Calculated properties

Formula	Symmetry	System	Functional	Average DOS within approximately ±0.4 eV of the Fermi level [states/eV per atom]
BaCa6Mg2	P4/mmm	neutral Xe interstitial, 36-atom cell	HSE06	0.887
TiRhPdGa	I-4m2	In dopant on a Ga site, 1 in 8	HSE06	0.222